First-principles data

hybrid DFT (HSE06) gives magnesium replacing silicon adjacent to vanadium replacing silicon in 4H-SiC (4H polytype, charge 0, spin 1/2, on the hexagonal site of Si and the quasi-cubic site of Si, about C1 symmetry, nucleus: C with 3 Si at 1.82 to 1.83 Å and 1 Mg at 2.08 Å, 3.43 Å from the atom with the most spin) an isotropic ¹³C hyperfine coupling constant of 16.3 MHz, a ¹³C anisotropic hyperfine parameter b (A∥ = a + 2b) of 15.5 MHz, a Voronoi spin population of the atom of 0.151 electrons, a site-projected net spin of s character (PAW sphere) of 0.005 electrons and a N_p↑ − N_p↓ in the atom's PAW sphere of 0.086 electrons.

hybrid DFT (HSE06) predicts that a Zn(C) center in C (Fd-3m, #227) (charge -1, spin 1/2, about C3v symmetry, nucleus: C with 4 C at 1.53 to 1.55 Å, 5.28 Å from the atom with the most spin, mean of 3 alike) has an isotropic ¹³C hyperfine coupling constant of 6.90 MHz, a ¹³C anisotropic hyperfine parameter b (A∥ = a + 2b) of 1.21 MHz, a Voronoi spin population of the atom of 0.008 electrons, a site-projected net spin of s character (PAW sphere) of 0.001 electrons and a N_p↑ − N_p↓ in the atom's PAW sphere of 0.005 electrons.